Simulation summary

## α-cristobalite SiO2(101) with 4.9 Si-H per nm², Mo(CO)6 adsorbed, 1.63 nm² cell
transition-state theory on HSE06-D3(BJ)//r²SCAN+rVV10 results
remark: not checked against measurements
log10(k_des/s⁻¹) for molecular desorption at 150 °C: 11.7
log10(k_des/s⁻¹) for molecular desorption at 250 °C: 12.7

## clean TiN(100) surface, diethylzinc adsorbed on a full inhibitor layer of butanethiol (bound by BuSH → C4H9S* + ½ H2; 5.6 per nm²), less one molecule per cell,, lateral cell area: 1.78 nm²
transition-state theory on optB88-vdW//r²SCAN+rVV10 results
remark: not checked against measurements; the reference layer relaxed to a lower form; with estimated vibrations
log10(k_des/s⁻¹) for molecular desorption at 150 °C: 10.7
log10(k_des/s⁻¹) for molecular desorption at 250 °C: 11.9
log10(k_des/s⁻¹) for molecular desorption at 350 °C: 12.7

## amorphous InGaZnO4 with 6.9 OH/nm², tricarbonyl(trimethylenemethane)ruthenium adsorbed on a full inhibitor layer of aniline (bound by aniline + OH* → C6H6N* + H2O; 4.3 per nm²), lateral cell area: 1.16 nm²
transition-state theory on HSE06-D3(BJ)//r²SCAN+rVV10 results
remark: not checked against measurements; one patch of a glass that a learned potential made; the slab has a lower form; with estimated vibrations
log10(k_des/s⁻¹) for molecular desorption at 150 °C: 12.3

## H-terminated Si(110) (one H per top-layer Si atom), tricarbonyl(trimethylenemethane)ruthenium adsorbed, lateral cell area: 1.25 nm²
transition-state theory on HSE06-D3(BJ)//r²SCAN+rVV10 results
remark: not checked against measurements
log10(k_des/s⁻¹) for molecular desorption at 150 °C: 12.7

## bare W(110) surface, tetrakis(dimethylamido)hafnium adsorbed on a full inhibitor layer of 1-octanethiol (bound by OctSH → C8H17S* + ½ H2; 6.1 per nm²), lateral cell area: 1.48 nm²
transition-state theory on optB88-vdW//r²SCAN+rVV10 results
remark: not checked against measurements; with estimated vibrations
log10(k_des/s⁻¹) for molecular desorption at 150 °C: 12.1

## bare (001) face of TiSi2 in the C54 structure (Strukturbericht notation), tetrakis(dimethylamido)hafnium adsorbed on a full inhibitor layer of 3-hexyne (bound by hexyne → C6H9* + H*; 2.6 per nm²), less one molecule per cell,, lateral cell area: 1.57 nm²
transition-state theory on r²SCAN+rVV10 results
remark: not checked against measurements; the slab has a lower form; with estimated vibrations
log10(k_des/s⁻¹) for molecular desorption at 150 °C: 0.5
log10(k_des/s⁻¹) for molecular desorption at 250 °C: 5.1
log10(k_des/s⁻¹) for molecular desorption at 350 °C: 8.1

## Cu2O(100) with 5.6 bridging OH per nm² (a model of copper's native oxide), carrying the product of O-H* + RuCpEt(CO)2 → O-RuEt(CO)2* + CpH, H2 adsorbed, lateral cell area: 1.43 nm²
transition-state theory on rev-vdW-DF2//r²SCAN+rVV10 results
remark: not checked against measurements; the precursor's own reaction is doubtful
log10(k_des/s⁻¹) for molecular desorption at 250 °C: 13.0
log10(k_des/s⁻¹) for molecular desorption at 350 °C: 13.0
log10(k_des/s⁻¹) for molecular desorption at 450 °C: 12.9

## Cl-covered Si0.5Ge0.5(100)-(2×1) in which both atoms of every dimer carry one Cl each, SiCl4 adsorbed, lateral cell area: 1.22 nm²
transition-state theory on HSE06-D3(BJ)//r²SCAN+rVV10 results
remark: not checked against measurements; one random arrangement of the alloy
log10(k_des/s⁻¹) for molecular desorption at 150 °C: 12.7

## β-Si3N4(0001) with 6.0 OH and 6.0 NH per nm², carrying the product of Ru(chd)(CO)3 → Ru(chd)(CO)2* + CO, H2 adsorbed, 1.50 nm² cell
transition-state theory on ωB97M-V//r²SCAN+rVV10 results
remark: not checked against measurements; the reference surface relaxed to a lower form; the slab has a lower form
log10(k_des/s⁻¹) for molecular desorption at 150 °C: 12.9
log10(k_des/s⁻¹) for molecular desorption at 250 °C: 12.9
log10(k_des/s⁻¹) for molecular desorption at 350 °C: 12.9
log10(k_des/s⁻¹) for molecular desorption at 450 °C: 12.9

## wurtzite CoO(0001) with 5.7 bridging OH per nm² (a model of cobalt's native oxide), carrying the product of Mo(CO)6 → Mo(CO)5* + CO, H2 adsorbed, lateral cell area: 1.40 nm²
transition-state theory on rev-vdW-DF2//r²SCAN+rVV10 results
remark: not checked against measurements; this method nearly closes the oxide's gap
log10(k_des/s⁻¹) for molecular desorption at 450 °C: 13.2

## bare Ru(0001) surface, triisobutylaluminium adsorbed on a full inhibitor layer of butanethiol (bound by BuSH → C4H9S* + ½ H2; 5.7 per nm²), lateral cell area: 1.57 nm²
transition-state theory on optB88-vdW//r²SCAN+rVV10 results
remark: not checked against measurements; with estimated vibrations
log10(k_des/s⁻¹) for molecular desorption at 150 °C: 9.1
log10(k_des/s⁻¹) for molecular desorption at 250 °C: 11.1
log10(k_des/s⁻¹) for molecular desorption at 350 °C: 12.4

## bare Cu(111) surface, bis(2,4-dimethylpentadienyl)ruthenium adsorbed on a full inhibitor layer of butanethiol (bound by BuSH → C4H9S* + ½ H2; 6.1 per nm²), less one molecule per cell,, lateral cell area: 1.48 nm²
transition-state theory on optB88-vdW//r²SCAN+rVV10 results
remark: not checked against measurements; with estimated vibrations
log10(k_des/s⁻¹) for molecular desorption at 150 °C: 10.4
log10(k_des/s⁻¹) for molecular desorption at 250 °C: 12.1

## bare Pt(111) surface, H2O adsorbed on a full inhibitor layer of acetylacetone (enol) (bound by Hacac → C5H7O2* + ½ H2; 2.4 per nm²), lateral cell area: 1.67 nm²
transition-state theory on rev-vdW-DF2//r²SCAN+rVV10 results
remark: r2SCAN+rVV10 missed its lab check on layers' densities and losses
log10(k_des/s⁻¹) for molecular desorption at 150 °C: 12.7

## amorphous HfO2 with 6.7 OH per nm², carrying the product of O-H* + Ru(cymene)(chd) → O-Ru(cymene)(chd·H)*, H2 adsorbed, 1.19 nm² cell
transition-state theory on optB88-vdW//r²SCAN+rVV10 results
remark: not checked against measurements; one patch of a glass that a learned potential made
log10(k_des/s⁻¹) for molecular desorption at 150 °C: 12.8
log10(k_des/s⁻¹) for molecular desorption at 250 °C: 12.9
log10(k_des/s⁻¹) for molecular desorption at 350 °C: 13.0
log10(k_des/s⁻¹) for molecular desorption at 450 °C: 13.0

## hydroxylated hexagonal La2O3(0001), with 10.0 OH per nm², bis(ethylcyclopentadienyl)ruthenium adsorbed on a full inhibitor layer of butanethiol (bound by BuSH + OH* → C4H9S* + H2O; 5.8 per nm²), 1.20 nm² cell
transition-state theory on optB88-vdW//r²SCAN+rVV10 results
remark: not checked against measurements; crowded by its periodic images; the slab has a lower form; the surface has many forms, and lower ones may exist; with estimated vibrations
log10(k_des/s⁻¹) for molecular desorption at 150 °C: 10.4
log10(k_des/s⁻¹) for molecular desorption at 250 °C: 11.9
log10(k_des/s⁻¹) for molecular desorption at 350 °C: 12.9

## AlN(0001), with NH2 on three in four of the top Al atoms and NH3 on the rest, carrying the product of Mo(C6H6)2 → Mo(C6H6)* + C6H6, H2 adsorbed, lateral cell area: 1.00 nm²
transition-state theory on rev-vdW-DF2//r²SCAN+rVV10 results
remark: not checked against measurements; the polar slab has an unscreened field; the precursor's own reaction is doubtful
log10(k_des/s⁻¹) for molecular desorption at 150 °C: 11.7
log10(k_des/s⁻¹) for molecular desorption at 250 °C: 11.6
log10(k_des/s⁻¹) for molecular desorption at 350 °C: 11.6
log10(k_des/s⁻¹) for molecular desorption at 450 °C: 11.5